DFT results

[ωB97X-D3(BJ)] gas-phase reaction Ru(C2H5)Cp(CO)2 + SiH3NHSiH3 → Ru(N(SiH3)2)Cp(CO)2 + C2H6, second reactant: a molecular model of an imide bridge; surface modeled: silicon nitride: R_Ru–C (reacting bond in reactant 1) = 2.13 angstrom, Mayer bond order of the reacting Ru-C bond in the first reactant = 0.91, Hirshfeld charge of Ru in the first reactant = 0.33 e, second reactant's reacting H–N bond length = 1.01 angstrom, Mayer bond index for the H-N bond that reacts in the second reactant = 0.91
[ωB97X-D3(BJ)] the reactant complex of the gas-phase ligand exchange Ru(CH3)Cp(CO)2 + AlCl3 → Ru(CH3)Cl(CO)2 + AlCpCl2, singlet: distance between the Ru and C atoms whose bond is broken in the reaction = 2.24 angstrom, Mayer bond order (MBO) of the Ru–C bond cleaved during the reaction = 1.88, distance between the Al and Cl atoms whose bond is broken in the reaction = 2.11 angstrom, Mayer bond order (MBO) of the Al–Cl bond cleaved during the reaction = 1.14, Ru–Cl distance (bond formed in the reaction) = 4.38 angstrom, Mayer bond order (MBO) of the Ru–Cl bond created during the reaction = 0.00